Simulation summary

PBE gives a neutral niobium antisite on the lithium site (NbLi) (site 1 of 2) in ordered LiTa0.5Nb0.5O3 [R3, No. 146] (40-atom simulation cell) a mean outward shift of the defect site's first shell of neighbours of -0.007 Å and a largest shift of a host atom of 0.125 Å.
PBEsol predicts that a neutral C interstitial in rock-salt TiN [Fm-3m] (32-atom cell) has a density of states within about 0.4 eV of the Fermi level of 0.364 states/eV per atom.
LDA predicts that neutral lithium at an interstitial site (Li_{i}) in WVS4 [P-6m2, No. 187] (24-atom simulation cell) has a net spin moment of the cell of 0.003 μB and a largest spin moment on one atom of 0.001 μB.
PBEsol predicts that Cd substituting for Ga (site 1 of 2) in InGaAlP3 [P3m1] (1 in 6) has a substitution energy of 1.27 eV.
PBEsol gives aluminum at the silicon position (AlSi) (site 1 of 5) in W3GeSi5 [Cm, No. 8] (sublattice concentration 1/15) a density of states within about 0.4 eV of the Fermi level of 0.180 states/eV per atom.
r²SCAN gives the (101) surface of Ni2TlS2 [I4/mmm] (7.1 Å film) a work function of 4.80 eV.
SCAN gives germanium at the silicon position (GeSi) (site 2 of 3) in ordered Sn0.25Si0.75C [P3m1, No. 156] (sublattice concentration 1/12) (remark: doubtful: it includes the strain energy of another functional's geometry) a substitution energy of 1.31 eV.
PBE gives HfSnO4 [P-4m2] a mean electronic relative permittivity of 5.259 and a long-wavelength refractive index (mean over directions) of 2.293.